crystal  symmetry  case  theory  result
La$_{2}$PtCu  No. 26  (010) slab, terminated by LaCu over LaPt  r2SCAN meta-GGA  specific surface energy 1.00 J m⁻²
Nb$_{3}$Se$_{5}$Cl$_{7}$  No. 11  (001) slab, terminated by Se over Nb, 2 Cl, 2 Cl and Cl, from the bulk band edges  HSE06 hybrid DFT  VBM depth below vacuum 6.48 eV
Ti$_{2}$Si$_{2}$O$_{7}$  No. 12  (110) slab, terminated by 2 O over Ti, from the bulk band edges  HSE06 hybrid DFT  VBM depth below vacuum 5.69 eV
Pt$_{2}$HfSi  No. 63  (100) slab, terminated by Pt$_{2}$HfSi over Pt$_{2}$HfSi  r2SCAN meta-GGA  directionally averaged tensile surface stress 1.6 N/m
rutile SnO$_{2}$  No. 136  complex of Nb at the Sn position and Sb at the Sn position  HSE06 hybrid DFT  net spin magnetic moment m$_{s}$ at defect charge +2 0 Bohr magnetons; net spin magnetic moment m$_{s}$ at defect charge +1 1 Bohr magnetons
LaAgOTe  No. 129  vacancy on the Te sublattice  r2SCAN with HSE06 band edges  zero-phonon line (ZPL) for hole capture at q = -1 1.77 eV; relaxation energy for hole capture in charge state -1 0.35 eV; mean phonon energy ħω for hole capture at q = -1 15 meV; lower bound on the electron–phonon coupling strength (Huang–Rhys S) for hole capture at defect charge -1 22.5; classical barrier ΔE$_{b}$ for non-radiative hole capture in the -1 charge state 1.47 eV; emission peak energy for radiative hole capture in charge state -1 1.43 eV
CuNiCr2O8  C2/m  (112) surface, ending in O over 2 O, from the bulk band edges  HSE06 hybrid DFT  electron affinity 5.85 eV
Cd$_{3}$ZnO$_{4}$  No. 31  (010) slab, terminated by Cd$_{2}$O$_{2}$ over CdZnO  r2SCAN meta-GGA  specific surface energy 0.93 J m⁻²
Sc$_{3}$C$_{4}$  No. 128  (100) slab, terminated by C (out of ScC$_{3}$) over 2 Sc, ScC$_{2}$ (out of ScC$_{3}$) and 2 C  r2SCAN meta-GGA  E$_{vac}$ − E$_{F}$ 2.64 eV
Sr$_{5}$P$_{8}$  No. 12  C at the P position, 4i Wyckoff site with reduced coordinates (0.29, 0, 0.74)  r2SCAN+rVV10 with HSE06 band edges  zero-phonon line energy E$_{ZPL}$ for capture of an electron by the defect with charge 0 1.26 eV; d$_{FC}$ (electron capture, initial charge state 0) 0.48 eV; mean phonon energy ħω for electron capture at q = 0 34 meV; lower bound on the HR factor for electron capture at charge 0 13.9; classical barrier for nonradiative electron capture in the 0 charge state 0.32 eV; emission peak energy for radiative electron capture in charge state 0 0.78 eV
Zn3P2S8  P-4n2  F on S's site, site 8i at 0.03 0.24 0.37  r2SCAN with HSE06 band edges  zero-phonon line energy E$_{ZPL}$ for capture of an electron by the defect with charge 0 1.96 eV; d$_{FC}$ (electron capture, initial charge state 0) 1.33 eV; mean phonon energy ħω for electron capture at q = 0 36 meV; lower bound on the HR factor for electron capture at charge 0 36.7; classical barrier for nonradiative electron capture in the 0 charge state 0.07 eV
hexagonal GaN  -  complex of Li at the Ga position and Si at the Ga position  HSE06 hybrid DFT  (0/+) defect level above the top of the valence band 0.22 eV; (0/+) defect level below the bottom of the conduction band 2.98 eV; (−/0) defect level above the top of the valence band 0.80 eV; (−/0) defect level below the bottom of the conduction band 2.40 eV